At the r2SCAN level, Mn3Fe3Si2B (P-62m) shows a G of 92 GPa and a tensile modulus of 231 GPa.
According to r2SCAN, Ba₂ReO₃N (#71) has a G of 68 GPa and a tensile modulus of 175 GPa.
At the r2SCAN level, Pd6GeSb2 (P-62m) shows a G of 25 GPa and a tensile modulus of 70 GPa.
According to r2SCAN+rVV10, Sr₄GeTe₂ (#122) has a G of 21 GPa and a tensile modulus of 53 GPa.